{"formula": "CaNbRh", "sg": "P4/nmm", "xc": "DFT (LDA)", "density of states within about 0.4 eV of the Fermi level [states/eV per atom]": 0.760}
{"formula": "Y5Pt2Ag", "sg": "Fmmm", "case": "Al substituting for Pt, 1 in 8", "xc": "DFT-HSE06", "density of states within about 0.4 eV of the Fermi level [states/eV per atom]": 0.840}
{"formula": "Ti3TaC2N2", "sg": "R-3m", "case": "substitutional niobium on the tantalum site, 1-in-4 replacement", "xc": "DFT-r2SCAN", "density of states within about 0.4 eV of the Fermi level [states/eV per atom]": 0.363}
{"formula": "niobium(IV) selenide", "sg": "P6_3/mmc", "case": "substitutional bromine on the selenium site (site 2 of 2), 1-in-32 replacement", "xc": "HSE12s", "remark": "doubtful: the cells may differ in a second way, such as a distortion that only some of them made, so their differences needn't come from the stated change", "density of states within about 0.4 eV of the Fermi level [states/eV per atom]": 0.459}
{"formula": "HfPdIn2", "sg": "P4/mmm", "case": "Ge substituting for In, 1 in 16", "xc": "DFT-HSE06", "density of states within about 0.4 eV of the Fermi level [states/eV per atom]": 0.320}
{"formula": "NbW2Mo3", "sg": "Cmmm", "case": "neutral molybdenum on the tungsten site, supercell of 36 atoms", "xc": "r²SCAN+rVV10", "density of states within about 0.4 eV of the Fermi level [states/eV per atom]": 0.450}
{"formula": "Mn3FeNi12", "sg": "Cmmm", "case": "neutral manganese vacancy (site 1 of 2), supercell of 32 atoms", "xc": "HISS", "remark": "doubtful: the cells may be in different spin or electronic states, so their differences needn't come from the stated change", "density of states within about 0.4 eV of the Fermi level [states/eV per atom]": 0.285, "spin polarisation near the Fermi level [%]": -35.33, "net spin moment of the cell [μB]": 45.12, "largest spin moment on one atom [μB]": 4.062}
{"formula": "Mn3AlB4", "sg": "Pmmm", "case": "substitutional gallium on the boron site (8-fold site), 1-in-16 replacement", "xc": "DFT-PBEsol", "density of states within about 0.4 eV of the Fermi level [states/eV per atom]": 0.563, "spin polarisation near the Fermi level [%]": 10.88, "net spin moment of the cell [μB]": 8.284, "largest spin moment on one atom [μB]": 1.571}
{"formula": "rock-salt TiC", "sg": "Fm-3m", "case": "Ge substituting for C, 1 in 27", "xc": "DFT-PBEsol", "density of states within about 0.4 eV of the Fermi level [states/eV per atom]": 0.179}
{"formula": "Ag3GaBi3S8", "sg": "R-3m", "xc": "HSE12s", "density of states within about 0.4 eV of the Fermi level [states/eV per atom]": 0.225}
{"formula": "V2Pt9Ag", "sg": "P4/mmm", "case": "substitutional iridium on the platinum site (site 1 of 4), 1-in-18 replacement", "xc": "DFT-PBEsol", "density of states within about 0.4 eV of the Fermi level [states/eV per atom]": 1.009, "spin polarisation near the Fermi level [%]": 22.44, "largest spin moment on one atom [μB]": 0.515}
{"formula": "Ag2Cu3In", "sg": "P3m1", "xc": "DFT-PBEsol", "density of states within about 0.4 eV of the Fermi level [states/eV per atom]": 0.314}
{"formula": "Sr2CaPd4In3", "sg": "C222", "case": "substitutional potassium on the strontium site, 1-in-6 replacement", "xc": "HISS", "density of states within about 0.4 eV of the Fermi level [states/eV per atom]": 0.413}
{"formula": "Fe2Al3Si", "sg": "Fd-3m", "case": "substitutional platinum on the iron site, 1-in-8 replacement", "xc": "mTASK", "remark": "doubtful: the cells may be in different spin or electronic states, so their differences needn't come from the stated change", "density of states within about 0.4 eV of the Fermi level [states/eV per atom]": 0.422, "net spin moment of the cell [μB]": 1.993}
{"formula": "cubic perovskite BaNbO3", "sg": "Pm-3m", "case": "substitutional cadmium on the niobium site, 1-in-8 replacement", "xc": "rMS-RPBEl", "density of states within about 0.4 eV of the Fermi level [states/eV per atom]": 0.250}
{"formula": "Fe6CoGe", "sg": "R-3m", "xc": "DFT (LDA)", "density of states within about 0.4 eV of the Fermi level [states/eV per atom]": 0.894, "spin polarisation near the Fermi level [%]": -25.66, "largest spin moment on one atom [μB]": 2.363}
{"formula": "6H-BaFeO3", "sg": "P6_3/mmc", "case": "substitutional lead on the iron site (site 2 of 2), 1-in-6 replacement", "xc": "DFT-HSE06", "density of states within about 0.4 eV of the Fermi level [states/eV per atom]": 0.000, "net spin moment of the cell [μB]": 18, "largest spin moment on one atom [μB]": 4.018}
{"formula": "TaTi2C3", "sg": "P-3m1", "case": "substitutional phosphorus on the carbon site (next to 3 Ta and 3 Ti), 1-in-12 replacement", "xc": "rev-vdW-DF2", "density of states within about 0.4 eV of the Fermi level [states/eV per atom]": 0.269}
{"formula": "Cd4SnS3Te2", "sg": "Cm", "case": "neutral cadmium vacancy (site 2 of 4), supercell of 30 atoms", "xc": "DFT-r2SCAN", "density of states within about 0.4 eV of the Fermi level [states/eV per atom]": 0.196}
{"formula": "Heusler MnCo2Si", "case": "substitutional zirconium on the cobalt site, 1-in-16 replacement", "xc": "OFR2", "density of states within about 0.4 eV of the Fermi level [states/eV per atom]": 0.379, "spin polarisation near the Fermi level [%]": 32.85, "net spin moment of the cell [μB]": 40.63, "largest spin moment on one atom [μB]": 3.149}
{"formula": "Rh4Pt5", "sg": "I4/mmm", "xc": "LDA (VWN)", "density of states within about 0.4 eV of the Fermi level [states/eV per atom]": 1.627}
{"formula": "Ba2Pt6BSb", "sg": "R-3m", "case": "neutral barium vacancy, supercell of 30 atoms", "xc": "DFT-HSE06", "density of states within about 0.4 eV of the Fermi level [states/eV per atom]": 0.365}
{"formula": "KRuO3", "sg": "R-3m", "case": "Ir substituting for Ru, 1 in 8", "xc": "DFT-r2SCAN", "density of states within about 0.4 eV of the Fermi level [states/eV per atom]": 0.356}
{"formula": "MgCo3O6", "sg": "C2/m", "case": "Rh substituting for Co (site 1 of 2), 1 in 9", "xc": "r²SCAN+rVV10", "density of states within about 0.4 eV of the Fermi level [states/eV per atom]": 0.495, "spin polarisation near the Fermi level [%]": -55.24, "net spin moment of the cell [μB]": 3, "largest spin moment on one atom [μB]": 0.427}
{"formula": "HfPdCu", "sg": "P4/nmm", "case": "substitutional cobalt on the palladium site, 1-in-8 replacement", "xc": "GAM", "density of states within about 0.4 eV of the Fermi level [states/eV per atom]": 0.485}
{"formula": "HfRuNiZn", "sg": "Pmmm", "xc": "DFT-r2SCAN", "density of states within about 0.4 eV of the Fermi level [states/eV per atom]": 0.243}
{"formula": "ScZrTe", "sg": "P4/nmm", "xc": "optB88-vdW", "density of states within about 0.4 eV of the Fermi level [states/eV per atom]": 0.740}
{"formula": "LaPdNi3B", "sg": "P6/mmm", "case": "Mn substituting for Ni, 1 in 18", "xc": "WC", "density of states within about 0.4 eV of the Fermi level [states/eV per atom]": 0.505, "spin polarisation near the Fermi level [%]": -9.63, "net spin moment of the cell [μB]": 2.778, "largest spin moment on one atom [μB]": 3.026}
{"formula": "Ni2InSn", "sg": "Pmm2", "case": "neutral indium vacancy (next to 2 In, 6 Ni and 1 Sn), supercell of 24 atoms", "xc": "DFT-PBEsol", "density of states within about 0.4 eV of the Fermi level [states/eV per atom]": 0.547}
{"formula": "Ca3Au8Sn3", "sg": "P-1", "case": "neutral gold vacancy (10-fold site), supercell of 28 atoms", "xc": "DFT-r2SCAN", "density of states within about 0.4 eV of the Fermi level [states/eV per atom]": 0.363}
{"formula": "Ta7PbW8", "sg": "C2/m", "case": "two solute atoms far from each other", "xc": "MS-PBEl", "density of states within about 0.4 eV of the Fermi level [states/eV per atom]": 0.684}
{"formula": "Ti3Ru2Fe", "sg": "P4/mmm", "xc": "DFT-PBEsol", "remark": "doubtful: the average over energy may be far from the value at the Fermi level itself, and can even change the other way", "density of states within about 0.4 eV of the Fermi level [states/eV per atom]": 0.412}